Computed values

Ge(100)-(2×1) with SH-Ge-Ge-H dimers, all oriented the same way along the row, reaction S-H* + InMe3 → S-InMe2* + CH4 (first ligand exchange), 1.28 nm² supercell
functional: transition-state theory on ωB97M-V//r2SCAN+rVV10
remark: r2SCAN+rVV10 missed its lab check on barriers
base-10 logarithm of the rate constant (s⁻¹) at 300 °C, with the adsorbed state as the initial state: 5.6
base-10 logarithm of the rate constant (s⁻¹) at 400 °C, with the adsorbed state as the initial state: 6.6

clean AlAs(110), reaction PH2C(CH3)3(g) → PHC(CH3)3* + H* (dissociative adsorption; PHC(CH3)3 goes to the Al atom and H to the As atom) at two bonded surface atoms (bare Al and bare As), 1.36 nm² cell
functional: transition-state theory on r2SCAN+rVV10
remark: this method missed its lab check on barriers
log_10 k(400 °C) for barrier crossing by the adsorbed reactant (k in s⁻¹): 2.7
log_10 k(550 °C) for barrier crossing by the adsorbed reactant (k in s⁻¹): 4.6
log_10 k(700 °C) for barrier crossing by the adsorbed reactant (k in s⁻¹): 5.9

m-HfO2(-111) (clean), reaction WCl5 → WCl4* + Cl* (dissociative adsorption), 1.31 nm² supercell
functional: transition-state theory on RPBE//r2SCAN+rVV10
remark: r2SCAN+rVV10 missed its lab check on barriers
base-10 logarithm of the rate constant (s⁻¹) at 100 °C, with the adsorbed state as the initial state: 6.8
base-10 logarithm of the rate constant (s⁻¹) at 200 °C, with the adsorbed state as the initial state: 8.1
base-10 logarithm of the rate constant (s⁻¹) at 300 °C, with the adsorbed state as the initial state: 8.8
base-10 logarithm of the rate constant (s⁻¹) at 400 °C, with the adsorbed state as the initial state: 9.4

β-Si3N4(0001) terminated with 6.0 NH2/nm² and 6.0 NH/nm², etch step (*N)2(*NH)SiF + HF(g) + HF(g) → (*N)2SiF2···*NH2 + HF(g) (HF adding across the Si-N back bond (to *NH), with a second HF as the proton's relay), 1.50 nm² supercell
functional: transition-state theory on ωB97M-V//r2SCAN+rVV10 with a CCSD(T) cluster correction
remark: r2SCAN+rVV10 missed its lab check on barriers; a higher saddle may lie on the way; the products lie above the transition state
base-10 logarithm of the forward rate constant in s⁻¹ at 25 °C, with the adsorbed state as the initial state: -7.4
base-10 logarithm of the forward rate constant in s⁻¹ at 250 °C, with the adsorbed state as the initial state: 1.0
base-10 logarithm of the forward rate constant in s⁻¹ at 600 °C, with the adsorbed state as the initial state: 5.4

hydroxylated α-Al2O3(0001), with 15.3 bridging OH per nm², reaction O-H* + (O)2GaMe* → (O)3Ga* + CH4 (later ligand exchange; following O-H* + GaMe3 → O-GaMe2* + CH4 and then O-H* + O-GaMe2* → (O)2GaMe* + CH4; the grafted Ga is bonded to two O and one OH of the surface), 1.37 nm² cell
functional: transition-state theory on r2SCAN+rVV10
remark: this method missed its lab check on barriers
log10 of the first-order rate constant for barrier crossing in 1/s at 100 °C: -7.0
log10 of the first-order rate constant for barrier crossing in 1/s at 200 °C: -2.8
log10 of the first-order rate constant for barrier crossing in 1/s at 300 °C: 0.0
log10 of the first-order rate constant for barrier crossing in 1/s at 400 °C: 1.9

otherwise H-saturated Si(110), reaction GeH3* → GeH* + H2(g) (elimination from an adsorbed fragment; the group's H leaves with one of its own H atoms) at two bonded surface atoms (Ge-GeH3 and Ge-H), 1.25 nm² supercell
functional: transition-state theory on ωB97M-V//r2SCAN+rVV10
remark: not checked against measurements; a higher saddle may lie on the way; the surface rearranged as it relaxed
log k (base 10, s⁻¹), 400 °C: -0.2
log k (base 10, s⁻¹), 600 °C: 2.9
log k (base 10, s⁻¹), 800 °C: 4.9
log k (base 10, s⁻¹), 1000 °C: 6.2

(101) face of α-cristobalite (SiO2) bearing 4.9 single silanols (≡Si–OH) per square nanometre, reaction OH* + NH3 → NH2* + H2O (surface group's replacement), cell area 1.63 nm²
functional: transition-state theory on rev-vdW-DF2//r2SCAN+rVV10
remark: not checked against measurements; a higher saddle may lie on the way
log_10 k(300 °C) for barrier crossing by the adsorbed reactant (k in s⁻¹): -3.1
log_10 k(400 °C) for barrier crossing by the adsorbed reactant (k in s⁻¹): -1.0

bare GaP(110), etch step *GaF2 + HF(g) → *GaF2-F + H (on 1 P), where F is shared with Ga (HF splitting its H-F bond; once the site has reacted with 2 HF), 1.25 nm² cell
functional: transition-state theory on RPBE//r2SCAN+rVV10
remark: not checked against measurements; a barrierless path may exist
log10 of the rate coefficient in s⁻¹ for crossing the activation barrier from an intermediate, 25 °C: 1.8
log10 of the rate coefficient in s⁻¹ for crossing the activation barrier from an intermediate, 250 °C: 6.4
log10 of the rate coefficient in s⁻¹ for crossing the activation barrier from an intermediate, 600 °C: 8.8

hydroxylated wurtzite ZnO(10-10), with 3.0 terminal OH, 3.0 bridging OH and 3.0 H2O per nm², etch step *Zn + *OH + HF(g) → *Zn-F + H2O(g) (HF turning OH into H2O), cell area 1.34 nm²
functional: transition-state theory on RPBE//r2SCAN+rVV10
remark: not checked against measurements
log10 of the forward rate constant (s⁻¹) at 25 °C, starting from the adsorbed reactant: 7.5
log10 of the forward rate constant (s⁻¹) at 250 °C, starting from the adsorbed reactant: 9.7
log10 of the forward rate constant (s⁻¹) at 600 °C, starting from the adsorbed reactant: 10.8

clean Si(001)-2x1, rebonded SB-stepped, reaction C2H2(g) → C2H2* (addition to dangling bonds; one C atom bonds to each site) at two neighbouring rebonded atoms at a step's foot (bare Si and bare Si), 4.73 nm² supercell
functional: transition-state theory on RPBE//r2SCAN+rVV10
remark: r2SCAN+rVV10 missed its lab check on barriers; a barrierless path may exist; a higher saddle may lie on the way; a lower path may exist; a structure isn't fully relaxed; its electronic state is in doubt; the saddle may be that of another motion; the steps were kept buckled, though a level form with spins is lower in some methods; the surface has already gained unpaired spins
base-10 logarithm of the rate constant (s⁻¹) at 400 °C, with the adsorbed state as the initial state: -0.5
base-10 logarithm of the rate constant (s⁻¹) at 600 °C, with the adsorbed state as the initial state: 3.0
base-10 logarithm of the rate constant (s⁻¹) at 800 °C, with the adsorbed state as the initial state: 5.2
base-10 logarithm of the rate constant (s⁻¹) at 1000 °C, with the adsorbed state as the initial state: 6.8

a-Si2N2O (1.7 NH2 nm⁻², 3.4 OH nm⁻², 3.4 NH nm⁻²), etch step (*NH)(*O)SiF2 + HF(g) + H2O(g) → (*O)SiF3···*NH2 + H2O(g) (HF adding across the Si-N back bond, with H2O as the proton's relay; once the site has reacted with 1 HF), Si site with initial bond lengths Si–F 1.58 and 1.60 Å, Si–O 1.62 Å, Si–N 1.68 Å, 1.18 nm² cell
functional: transition-state theory on rev-vdW-DF2//r2SCAN+rVV10
remark: r2SCAN+rVV10 missed its lab check on barriers; a higher saddle may lie on the way; a lower path may exist; its edge-sharing tetrahedra may be unusually reactive; one patch of a glass that a learned potential made; one site of one small amorphous model; the surface is metastable, as it has a lower form
log10 of the forward rate constant (s⁻¹) at 25 °C, starting from the adsorbed reactant: -17.0
log10 of the forward rate constant (s⁻¹) at 250 °C, starting from the adsorbed reactant: -4.9
log10 of the forward rate constant (s⁻¹) at 600 °C, starting from the adsorbed reactant: 1.5

otherwise H-terminated Ge(001)-(2×1), reaction F* + H* → HF(g) (recombinative desorption) at facing atoms of two dimer rows (Ge-F and Sn-H), 2.56 nm² supercell
functional: transition-state theory on r2SCAN+rVV10
remark: this method missed its lab check on barriers; a state with two lone dangling bonds may have a lower, spin-polarized form
log k (base 10, s⁻¹), 300 °C: -2.5
log k (base 10, s⁻¹), 400 °C: -0.1
log k (base 10, s⁻¹), 500 °C: 1.6

otherwise clean InP(110), reaction AsH2C(CH3)3(g) + CH3* → AsHC(CH3)3* + CH4(g) (exchange with a surface group; the molecule's H atom bonds to the surface group's C atom, and the rest of the molecule stays on the surface) at a surface In atom, a neighbouring P bears H, 1.47 nm² cell
functional: transition-state theory on r2SCAN+rVV10
remark: not checked against measurements
base-10 logarithm of the rate constant (s⁻¹) at 400 °C, with the adsorbed state as the initial state: 4.9
base-10 logarithm of the rate constant (s⁻¹) at 550 °C, with the adsorbed state as the initial state: 6.2
base-10 logarithm of the rate constant (s⁻¹) at 700 °C, with the adsorbed state as the initial state: 7.1

uncovered Al(111) surface, reaction TiCl4 → TiCl3* + Cl* (dissociative adsorption), 1.10 nm² supercell
functional: transition-state theory on r2SCAN+rVV10
remark: this method missed its lab check on barriers; a structure isn't fully relaxed
base-10 logarithm of the rate constant (s⁻¹) at 100 °C, with the adsorbed state as the initial state: 9.6
base-10 logarithm of the rate constant (s⁻¹) at 200 °C, with the adsorbed state as the initial state: 10.3
base-10 logarithm of the rate constant (s⁻¹) at 300 °C, with the adsorbed state as the initial state: 10.7
base-10 logarithm of the rate constant (s⁻¹) at 400 °C, with the adsorbed state as the initial state: 11.0

3C-SiC(001)-2×1, otherwise covered with H, reaction H(g) + NH2* → NH* + H2(g) (abstraction by a radical) at a surface Si atom, H adsorbed on a neighbouring Si atom, 1.52 nm² slab cell
functional: transition-state theory on HSE06-D3(BJ)//r2SCAN+rVV10
remark: r2SCAN+rVV10 missed its lab check on barriers; an electron probably moves on adsorption; the surface has already gained unpaired spins
base-10 logarithm of the rate constant (s⁻¹) at 1100 °C, with the adsorbed state as the initial state: 10.5
base-10 logarithm of the rate constant (s⁻¹) at 1350 °C, with the adsorbed state as the initial state: 11.1
base-10 logarithm of the rate constant (s⁻¹) at 1600 °C, with the adsorbed state as the initial state: 11.5

hydroxylated beta-Ga2O3 (010) surface with 5.8 terminal and 5.8 bridging OH groups per square nanometre, reaction O-H* + O-Ga(NMe2)2* → (O)2Ga(NMe2)* + HNMe2 (later ligand exchange; following O-H* + Ga(NMe2)3 → O-Ga(NMe2)2* + HNMe2; the grafted Ga is bonded to one O and one OH of the surface), 1.37 nm² supercell
functional: transition-state theory on ωB97M-V//r2SCAN+rVV10
remark: r2SCAN+rVV10 missed its lab check on barriers; other bonds change too; the products lie above the transition state
lg(k/s⁻¹), intermediate → TS, at 100 °C: 7.8
lg(k/s⁻¹), intermediate → TS, at 200 °C: 8.9
lg(k/s⁻¹), intermediate → TS, at 300 °C: 9.6
lg(k/s⁻¹), intermediate → TS, at 400 °C: 10.1

Ni(111) with 1.2 Br/nm² on the terrace, etch step *Ni + *Br → NiBr(g) (the Ni is an adatom, and takes Br from the terrace), 0.83 nm² supercell
functional: transition-state theory on r2SCAN+rVV10
remark: not checked against measurements; the products lie above the transition state
base-10 logarithm of the rate constant over the barrier, in s⁻¹, at 25 °C: 9.6
base-10 logarithm of the rate constant over the barrier, in s⁻¹, at 250 °C: 11.0
base-10 logarithm of the rate constant over the barrier, in s⁻¹, at 600 °C: 11.8

a-Ta2O5 surface, OH coverage 4.7 nm⁻², reaction O-H* + O-Ta(NtBu)(NEt2)2* → (O)2Ta(NtBu)(NEt2)* + HNEt2 (later ligand exchange; following O-H* + Ta(NtBu)(NEt2)3 → O-Ta(NtBu)(NEt2)2* + HNEt2; the grafted Ta is bonded to one O of the surface), 1.27 nm² supercell
functional: transition-state theory on HSE06-D3(BJ)//r2SCAN+rVV10
remark: r2SCAN+rVV10 missed its lab check on barriers; may be largely strain; one patch of a glass that a learned potential made; other bonds change too; the starting surface has a lower form
log k (base 10, s⁻¹), 100 °C: 6.0
log k (base 10, s⁻¹), 200 °C: 7.4
log k (base 10, s⁻¹), 300 °C: 8.3
log k (base 10, s⁻¹), 400 °C: 8.9

bare monoclinic WO3(001), reaction H2S → SH* + H* (dissociative adsorption), 1.08 nm² cell
functional: transition-state theory on r2SCAN+rVV10
remark: this method missed its lab check on barriers
base-10 logarithm of the rate constant (s⁻¹) at 300 °C, with the adsorbed state as the initial state: 4.2
base-10 logarithm of the rate constant (s⁻¹) at 400 °C, with the adsorbed state as the initial state: 5.3

otherwise clean InAs(110) surface, reaction SiH3* → SiH2* + H* (decomposition of an adsorbed fragment; the group's H moves to a surface In atom that is two bonds from its site, and its Si atom bonds to a surface As atom that is bonded to its site) at two bonded surface atoms (In-SiH3 and As-H), 1.57 nm² supercell
functional: transition-state theory on r2SCAN+rVV10
remark: this method missed its lab check on barriers
log k (base 10, s⁻¹), 400 °C: 0.7
log k (base 10, s⁻¹), 550 °C: 2.8
log k (base 10, s⁻¹), 700 °C: 4.2

hydroxylated (0001) surface of hexagonal La2O3 with 10.0 OH groups per nm², reaction O-H* + O-AlMeCl* → (O)2AlCl* + CH4 (later ligand exchange; following O-H* + AlMe2Cl → O-AlMeCl* + CH4; the grafted Al is bonded to one O and one OH of the surface), 1.20 nm² supercell
functional: transition-state theory on r2SCAN+rVV10
remark: this method missed its lab check on barriers
log k (base 10, s⁻¹), 100 °C: -10.8
log k (base 10, s⁻¹), 200 °C: -5.8
log k (base 10, s⁻¹), 300 °C: -2.5
log k (base 10, s⁻¹), 400 °C: -0.2

Ta(110) with 3.3 F/nm² on the terrace, etch step *TaF2 + *F → TaF3(g) (the Ta is an adatom, and takes F from the terrace), 1.23 nm² supercell
functional: transition-state theory on rev-vdW-DF2//r2SCAN+rVV10
remark: not checked against measurements; the products lie above the transition state
base-10 logarithm of the rate constant over the barrier, in s⁻¹, at 25 °C: -4.0
base-10 logarithm of the rate constant over the barrier, in s⁻¹, at 250 °C: 3.2
base-10 logarithm of the rate constant over the barrier, in s⁻¹, at 600 °C: 7.0

hydroxylated rutile SnO2(110) with 4.7 on-top OH and 4.7 bridging OH per square nanometre, reaction O-H* + Si2Cl6 → O-Si(SiCl3)Cl2* + HCl (first ligand exchange; SiCl3 = trichlorosilyl), 1.29 nm² supercell
functional: transition-state theory on HSE06-D3(BJ)//r2SCAN+rVV10
remark: r2SCAN+rVV10 missed its lab check on barriers; a barrierless path may exist; sensitive to the slab's thickness
base-10 logarithm of the rate constant (s⁻¹) at 300 °C, with the adsorbed state as the initial state: 8.8
base-10 logarithm of the rate constant (s⁻¹) at 400 °C, with the adsorbed state as the initial state: 9.2

otherwise clean In0.5Ga0.5As(110) surface, reaction H* + H* → H2(g) (recombinative desorption) at two bonded surface atoms (Ga-H and As-H), 1.46 nm² supercell
functional: transition-state theory on rev-vdW-DF2//r2SCAN+rVV10
remark: r2SCAN+rVV10 missed its lab check on barriers; a higher saddle may lie on the way; one random arrangement of the alloy
log k (base 10, s⁻¹), 400 °C: 4.5
log k (base 10, s⁻¹), 550 °C: 6.1
log k (base 10, s⁻¹), 700 °C: 7.2